a single Sn_Si defect 1.5 Å beneath the Si-terminated CoSi$_{2}$(111) surface was studied in rev-vdW-DF2 (remark: metastable, as the impurity lies lower away from the site), where its height of Sn above the clean surface's top atoms equals -1.41 Å, its displacement of Sn from the lattice site equals 0.05 Å, its distance from Sn to the nearest Co equals 2.44 Å, its distance from Sn to the nearest Si equals 2.73 Å, its Bader charge of Sn equals 0.51 e and its largest displacement of a host atom equals 0.21 Å. Within rev-vdW-DF2, a single Sn_Si defect 1.9 Å beneath the Si-terminated PtSi(011) surface (crystal axes b, a, c in order of increasing length) (remark: metastable, as the impurity lies lower away from the site) is found to have a height of Sn above the clean surface's top atoms of -1.91 Å, a displacement of Sn from the lattice site of 0.07 Å, a distance from Sn to the nearest Pt of 2.61 Å, a distance from Sn to the nearest Si of 2.93 Å, a Bader charge of Sn of 0.82 e and a largest displacement of a host atom of 0.22 Å. Within rev-vdW-DF2, Sn in place of one Si atom 4.5 Å below the Si-terminated IrSi(011) surface (axes b < a < c) (remark: a whole plane shifted sideways, so it may depend on the slab's size) is found to have a height of Sn above the clean surface's top atoms of -4.46 Å, a displacement of Sn from the lattice site of 0.40 Å, a distance from Sn to the nearest Ir of 2.58 Å, a distance from Sn to the nearest Si of 2.89 Å, a Bader charge of Sn of 0.86 e and a largest displacement of a host atom of 0.57 Å. one Sn atom filling a single Si vacancy 2.5 Å beneath the Ni/Si-terminated (111) facet of NiSi (crystal axes b, a, c in order of increasing length) was studied in rev-vdW-DF2, where its height of Sn above the clean surface's top atoms equals -2.30 Å, its displacement of Sn from the lattice site equals 0.19 Å, its distance from Sn to the nearest Ni equals 2.45 Å, its distance from Sn to the nearest Si equals 2.81 Å, its Bader charge of Sn equals 0.56 e and its largest displacement of a host atom equals 0.42 Å. Sn in place of one Ni atom 0.2 Å below the Al/Ni-terminated NiAl(110) surface (Sn relaxes off the site) was studied in rev-vdW-DF2, where its height of Sn above the clean surface's top atoms equals 1.25 Å, its displacement of Sn from the lattice site equals 1.45 Å, its distance from Sn to the nearest Al equals 2.87 Å, its distance from Sn to the nearest Ni equals 3.15 Å, its Bader charge of Sn equals -0.36 e and its largest displacement of a host atom equals 0.11 Å. Within rev-vdW-DF2, Sn_Al in RuAl(100) (Al-terminated, top-plane site) is found to have a height of Sn above the clean surface's top atoms of 0.68 Å, a displacement of Sn from the lattice site of 0.68 Å, a distance from Sn to the nearest Ru of 2.85 Å, a distance from Sn to the nearest Al of 3.08 Å, a Bader charge of Sn of 0.08 e and a largest displacement of a host atom of 0.03 Å.